When Au₂In in I4/mmm is calculated with DFT-r2SCAN, the shortest Au–Au bond length is 2.81 Å and the Au–In nearest-neighbor distance is 2.81 Å.

We ran DFT-r2SCAN on Ca₂PdH₆ in I4/mmm and found that its Pd–H nearest-neighbor distance is 1.67 Å and its Ca–H nearest-neighbor distance is 2.25 Å.

We ran DFT-r2SCAN on Rb₂NaInH₆ in Fm3̄m and found that its In–H nearest-neighbor distance is 1.96 Å, its Na–H nearest-neighbor distance is 2.33 Å and its Rb–H nearest-neighbor distance is 3.04 Å.

When Y₂Cu₃AuGe₄ in P4̄m2 is calculated with DFT-r2SCAN, the Cu–Ge nearest-neighbor distance is 2.33 Å, the Au–Ge nearest-neighbor distance is 2.54 Å and the Y–Ge nearest-neighbor distance is 3.13 Å.

When Pt₅ZnGe in P4/mmm is calculated with DFT-r2SCAN, the Pt–Ge nearest-neighbor distance is 2.53 Å and the Pt–Zn nearest-neighbor distance is 2.76 Å.

We ran DFT-r2SCAN on Zr2PdIn in P4/mmm and found that its Zr–Pd nearest-neighbor distance is 2.90 Å and its shortest In–In bond length is 3.12 Å.

When Sr₃Pd₄Bi₄ in Immm is calculated with r2SCAN+rVV10, the Pd–Bi nearest-neighbor distance is 2.65 Å and the Sr–Pd nearest-neighbor distance is 3.46 Å.

We ran r2SCAN+U+rVV10 on KAgMnBr5 in C2/c and found that its Mn–Br nearest-neighbor distance is 2.47 Å, its Ag–Br nearest-neighbor distance is 2.57 Å and its K–Br nearest-neighbor distance is 3.27 Å.